Simulation summary

FeIr4Ni2Pd (space group Pm) by SevenNet-0 (machine-learned potential) (remark: without LO-TO splitting) => ω_max(Γ) 226 1/cm
FeCo3Pd (space group P2_1/m) by GGA-PBEsol (remark: without LO-TO splitting) => ω_max(Γ) 269 1/cm
GdAlH6 (space group R-3m) by r2SCAN meta-GGA (remark: without LO-TO splitting) => ω_max(Γ) 1738 1/cm
C6Al2Cl10N2S4 (space group P-1), P = 2 GPa by r2SCAN+D3(BJ) (remark: without LO-TO splitting) => ω_max(Γ) 1552 1/cm
Y4CoPtPd (space group P2/m) by SevenNet-l3i5 (machine-learned potential) (remark: without LO-TO splitting) => ω_max(Γ) 177 1/cm
GeSiO4 (space group I4_1md), biaxially strained by -1.5% in the (001) plane by r2SCAN meta-GGA (remark: without LO-TO splitting) => ω_max(Γ) 946 1/cm
Mo3Co2Ni (space group P-6m2) by GGA-PBEsol (remark: without LO-TO splitting) => ω_max(Γ) 248 1/cm
Rh3MnAs4 (space group Pm) by MACE-MPA-0 (machine-learned potential) (remark: without LO-TO splitting) => ω_max(Γ) 244 1/cm
C3H20N4O10 (space group Fmm2), P = 2 GPa by r2SCAN+D3(BJ) (remark: without LO-TO splitting) => ω_max(Γ) 3535 1/cm
AgZn5 (space group F-43m) by PET-OMAD-S (machine-learned potential) (remark: without LO-TO splitting) => ω_max(Γ) 332 1/cm
hexagonal SrNiO3 (space group P6_3/mmc) by GGA-PBEsol (remark: without LO-TO splitting) => ω_max(Γ) 669 1/cm
FePt6Cu (space group P4/mmm) by GGA-PBEsol (remark: without LO-TO splitting) => ω_max(Γ) 209 1/cm
MgScPdNi (space group F-43m) by GGA-PBEsol (remark: without LO-TO splitting) => ω_max(Γ) 290 1/cm
W3Ni (space group Pm-3n) by PET-OMat-S (machine-learned potential) (remark: without LO-TO splitting) => ω_max(Γ) 266 1/cm
InZr4TiN4 (space group Cm) by PET-OMAD-S (machine-learned potential) (remark: without LO-TO splitting) => ω_max(Γ) 605 1/cm
NiGa4 (space group P3_121) by SevenNet-l3i5 (machine-learned potential) (remark: without LO-TO splitting) => ω_max(Γ) 246 1/cm
WMoRuNi (space group Pmm2) by GGA-PBEsol (remark: without LO-TO splitting) => ω_max(Γ) 244 1/cm
CsKNa2Zn4P4 (space group I4mm) by PET-OMAD-S (machine-learned potential) (remark: without LO-TO splitting) => ω_max(Γ) 288 1/cm
Cd3SnSSe3 (space group Cm) by MACE-MPA-0 (machine-learned potential) (remark: without LO-TO splitting) => ω_max(Γ) 177 1/cm
Li2SnO3 (space group Cmc2_1) by SevenNet-0+D3(BJ) (machine-learned potential) (remark: without LO-TO splitting) => ω_max(Γ) 669 1/cm
VMo3Au2 (space group P1) by PET-MAD-S 1.6 (machine-learned potential) (remark: without LO-TO splitting) => ω_max(Γ) 273 1/cm
NaLi3ZrSe2S2 (space group Cmm2) by PET-MAD-S 1.6+D3(BJ) (machine-learned potential) (remark: without LO-TO splitting) => ω_max(Γ) 455 1/cm
CuAu-ordered Ga2PAs (space group P-4m2), +1% biaxial strain in the (001) plane by GGA-PBEsol (remark: without LO-TO splitting) => ω_max(Γ) 339 1/cm
Ti3TaIn2C2 (space group P3m1) by PET-MAD-S 1.6 (machine-learned potential) (remark: without LO-TO splitting) => ω_max(Γ) 629 1/cm